1. Cu3Al2W2O12 (Pn-3), (210) surface: r²SCAN+U (remark: may be polar) surface energy 1.58 J/m2
2. Y2CdSe4(130) (Cmc2_1, No. 36): r²SCAN+rVV10 surface energy 0.66 J/m2
3. Li3Ga5N6(10-10) (R3m, No. 160): DFT (r2SCAN) (remark: may be polar) surface energy 1.61 J/m2
4. Ni2CuAl(111) (I4/mmm, No. 139), without spin polarization: DFT (r2SCAN) surface energy 2.25 J/m2
5. LaNb2O6 (Pmma), (010) surface: DFT (r2SCAN) surface energy 1.09 J/m2
6. ordered ZrGe0.75Si1.25(302) (Amm2, No. 38): DFT (r2SCAN) surface energy 1.40 J/m2
7. geikielite (MgTiO3), (10-17) slab: DFT (r2SCAN) surface energy 1.19 J/m2
8. TiCuGe(210) (Pnma, No. 62): DFT (r2SCAN) surface energy 1.47 J/m2
9. Sc7HfV7O28(CO4) (Fmm2, No. 42), (110) slab: DFT (r2SCAN) surface energy 0.91 J/m2
10. rhombohedral perovskite PrAlO3(11-20): DFT (r2SCAN) surface energy 1.57 J/m2
11. Zr2VRe3(0001) (R-3m, No. 166): DFT (r2SCAN) surface energy 2.92 J/m2
12. La3CuSiTe7(10-11) (P6_3, No. 173): DFT (r2SCAN) surface energy 0.50 J/m2
13. Rh3PdIn4(110) (I4/mmm, No. 139): DFT (r2SCAN) surface energy 1.19 J/m2
14. SrAgAsO4(112) (Cmcm, No. 63): DFT (r2SCAN) surface energy 0.59 J/m2
15. ZnAlReO3N(001) (P-4m2, No. 115): DFT (r2SCAN) (remark: may be polar) surface energy 1.77 J/m2
16. Zr2Pd2N(0001) (P-3m1, No. 164): DFT (r2SCAN) surface energy 0.99 J/m2